1. amorphous In2O3 (a-In2O3), In atom (bonded to 6 O at 2.10 to 2.27 Å), quenched structure 2, no defects: HSE06 on r2SCAN geometries (remark: such values missed their lab check, which had only other elements; a learned potential made the glass; the sign means little, as η is near 1) ¹¹⁵In nuclear quadrupole coupling constant (C_Q) -134 MHz
2. a-InGaZnO4 (cooling rate 3 K/ps), In atom (bonded to 6 O; 2.84 Å from the defect) at interstitial H (charge -1; as H on metal; nearest metals In at 1.8 Å, Ga at 2.1 Å, Ga at 2.6 Å, Ga at 2.8 Å and Ga at 2.8 Å): HSE06 on r2SCAN geometries (remark: such values missed their lab check, which had only other elements; a learned potential made the glass; usually not the lowest form at this charge; includes a lasting rearrangement of the glass) ¹¹⁵In nuclear quadrupole coupling constant (C_Q) 220 MHz
3. amorphous In-Zn oxide (In:Zn = 1:3), In atom (bonded to 5 O at 2.07 to 2.20 Å), defect-free, quenched sample 1: LAK on r2SCAN geometries (remark: such values missed their lab check, which had only other elements; a learned potential made the glass) ¹¹⁵In nuclear quadrupole coupling constant (C_Q) 177 MHz
4. amorphous multicomponent oxide with In, Ga and Zn cations in a mole ratio of 4:1:1, In atom (bonded to 5 O at 2.06 to 2.27 Å), quenched structure 1, no defects: LAK on r2SCAN geometries (remark: such values missed their lab check, which had only other elements; a learned potential made the glass; the sign means little, as η is near 1) ¹¹⁵In nuclear quadrupole coupling constant (C_Q) 135 MHz